{"compound": "MgHgZn2Te4", "space_group": "P-4m2, no. 115", "system": "under uniaxial strain of -0.75% in the [100] direction", "method": "DFT-PBE", "electron band mass [m₀]": 0.07}
{"compound": "GaAl2Sb3", "space_group": "Imm2", "system": "+2.25% uniaxial strain along [010]", "method": "DFT-PBEsol", "lowest zone-center optical phonon frequency (negative if imaginary) [1/cm]": 58.54}